Simulation summary

## Y₂CoGe (Amm2)
PBEsol results
transverse wave speed cT in a polycrystalline solid: 2.206 km s⁻¹
Debye characteristic temperature from elastic data: 269.0 K

## Sr₂Zn (I4/mmm)
PBEsol results
remark: doubtful
density of states within about 0.2 eV of the Fermi energy: 0.818 states/eV per atom
average band velocity magnitude at EF: 4.171 10⁵ m/s

## HfZrMoPt (P4mm)
SevenNet-0 (machine-learned potential) results
remark: without LO-TO splitting
highest-frequency Γ mode without LO–TO splitting: 175 cm-1

## NbPt₂S₃Se₃ (Cm)
r2SCAN+D3(BJ) results
lowest ω_opt(Γ) (< 0 if imaginary): 66.26 cm-1

## Sc₂SbAsO₆ (R3m), +1.6% (101̄0) biaxial strain, out-of-plane dimension fixed
HSE06 results
average nearest-neighbor distance: 1.927 angstrom
shortest Sb–X distance (X in the first shell): 1.989 angstrom
longest Sb–neighbour distance in the first coordination sphere: 1.989 angstrom

## Sr₄SnTe₅ (R3̄m)
r2SCAN results
mass density: 4.995 g/cm³
average nearest-neighbor distance: 3.316 angstrom
lattice constant a: 4.702 angstrom
cell parameter along the c axis: 57.66 angstrom
average Sr-site bond length (6 nearest neighbors): 3.344 angstrom

## CaSnSeO₆ (P312)
G0W0+BSE results
lowest direct exciton binding energy: 1.333 eV
EX (lowest bright state): 4.208 eV
index of refraction at 589 nm (excitons included): 1.886

## SrCd₂TeO₆ (R3̄)
MACE-MPA-0+D3(BJ) (machine-learned potential) results
lowest ω_opt(Γ) (< 0 if imaginary): 83.57 cm-1

## BeCd₂Te₃ (P3m1)
PBEsol results
cell volume per atom: 30.0 Å3/atom

## Pb₃CdSnS₅ (R3m)
PET-OMat-S (machine-learned potential) results
lowest ω_opt(Γ) (< 0 if imaginary): 31.19 cm-1

## CaNiSi₂ (P6₃/mmc)
r2SCAN results
lattice constant a: 3.857 angstrom
cell parameter along the c axis: 10.69 angstrom
mass density: 3.736 g/cm³
average nearest-neighbor distance: 2.492 angstrom

## VH₄O₂BrCl (Cm)
LDA+U results
remark: not the ground state; doubtful
conduction-band effective mass: 1.27 m_0